* HfTi₂C₂N (P3m1, trigonal): PET-OMat-S (machine-learned potential) formation energy -1.22 eV atom⁻¹
* YbRu₂Si₂ (I4/mmm, tetragonal): DFT (LDA) (remark: doubtful: it includes the strain energy of another functional's geometry) formation energy -0.83 eV atom⁻¹
* LaCo₂Ga₅ (Immm, orthorhombic): r2SCAN+rVV10 formation energy -0.43 eV atom⁻¹
* HfAgZn (P-6m2): DFT (r2SCAN) formation energy -0.09 eV atom⁻¹
* Ba2IrZnO6 (Fm-3m): hybrid DFT (HSE06) (remark: not the ground state) formation energy -1.78 eV atom⁻¹
* NaH₂I (P2₁/m, monoclinic): DFT (LDA) (remark: doubtful: it includes the strain energy of another functional's geometry) formation energy -0.75 eV atom⁻¹
* CaSiO₃ (Cmcm, orthorhombic): mBEEF (remark: doubtful: it includes the strain energy of another functional's geometry) formation energy -2.94 eV atom⁻¹; vs experimental value: CaSiO3 (wollastonite, P-1): formation enthalpy = -1631.5 kJ/mol (298.15 K)
* Zr₆CoIn₂ (P6̄2m, hexagonal): DFT (PBEsol) formation energy -0.30 eV atom⁻¹
* TaNb₃Co₈Ga₄ (Pm3̄m, cubic): DFT (PBEsol) formation energy -0.37 eV atom⁻¹
* BaPtAuAsSb (P4/nmm, tetragonal): DFT (r2SCAN) formation energy -0.80 eV atom⁻¹
* Sc₆AlGaO (F4̄3m, cubic): SCAN+rVV10 formation energy -1.03 eV atom⁻¹
* Pd₇Al₃ (C2/m, monoclinic): DFT (LDA) (remark: doubtful: it includes the strain energy of another functional's geometry) formation energy -0.76 eV atom⁻¹
* Nb₈Mo₆FeNi (Fmmm, orthorhombic): DFT (PBEsol) formation energy -0.09 eV atom⁻¹
* NiV₂S₄ (C2/m, monoclinic): DFT (r2SCAN) formation energy -0.96 eV atom⁻¹
* MnCo₃Al₄ (P4/mmm, tetragonal): WC (remark: doubtful: it includes the strain energy of another functional's geometry) formation energy -0.52 eV atom⁻¹
* Mg2SnGeO6 (C2/m): DFT (PBEsol) formation energy -2.10 eV atom⁻¹
* Al₂S₃ (I4₁md, tetragonal): vdW-DF-cx (remark: doubtful: it includes the strain energy of another functional's geometry) formation energy -1.17 eV atom⁻¹; vs experimental value: Al2S3 (P61): formation enthalpy = -172.9 kcal/mol (298 K, combustion microbomb calorimetry)
* Ru₄Rh₃ (P6₃/m, hexagonal): DFT (LDA) (remark: doubtful: it includes the strain energy of another functional's geometry) formation energy 0.01 eV atom⁻¹
* SrRhGa (P4/nmm, tetragonal): PET-MAD-S 1.6 (machine-learned potential) formation energy -0.70 eV atom⁻¹
* Mn₃P (Cmcm, orthorhombic): r2SCAN+rVV10 (remark: not the ground state; doubtful: it includes the strain energy of another functional's geometry) formation energy -0.31 eV atom⁻¹
* AuCu₄Ag₂In₂ (C2/m, monoclinic): GAM formation energy -0.02 eV atom⁻¹
* NaZrS₂ (R3̄m, rhombohedral): DFT (PBEsol) formation energy -1.58 eV atom⁻¹
* Sr₂Pd₄As₃ (I4̄m2, tetragonal): SCAN+rVV10 (remark: doubtful: it includes the strain energy of another functional's geometry) formation energy -0.90 eV atom⁻¹
* Ca₃PbMo₂O₁₀ (Pmm2, orthorhombic): rev-vdW-DF2 formation energy -2.39 eV atom⁻¹